compound	symmetry	theory	result	experiment
Al4GeO8	C2/m	HSE06	theoretical bandgap 5.99 eV	-
La2Fe2P2N	C2/m	r²SCAN	formation energy per atom -1.11 eV atom⁻¹	-
Ba3Au2O6	Pmmm	r2SCAN+rVV10	formation energy per atom -1.88 eV atom⁻¹	-
NiMnS2	Pmc21	r2SCAN+rVV10	formation energy per atom -0.72 eV atom⁻¹	-
Ag2S	Cmcm	r2SCAN+D4	ρ 7.01 g cm⁻³; E_hull (compound itself excluded from the hull) -46 meV atom⁻¹	Ag2S (P21/c): density = 7.3 g/cm³ (293 to 298 K)
Hf9B2C8	R-3m	r²SCAN	net magnetic moment μ 0.00 μB/atom	-
Ca3Mg3Sb4	R3m	HSE06	theoretical bandgap 0.89 eV	-
Y2Mn2AsPO2	P4mm	r²SCAN	net magnetic moment μ 0.00 μB/atom	-